At the r2SCAN+rVV10 level, the reaction CH4(g) + H* → CH3* + H2(g) (exchange with a surface group; the two bonds swap partners) at a surface Si atom on H-terminated 4H-SiC(11-20) (1.07 nm² cell) shows a saddle-point distance R(C···Si) of the bond formed in the reaction of 2.26 Å, a H···H distance at the TS (bond formation) of 0.98 Å, a TS bond length of the scissile C-H bond of 1.47 Å, a TS bond length of the scissile Si-H bond of 1.70 Å and a lower limit of the transition-state imaginary vibrational frequency of 1348 cm⁻¹.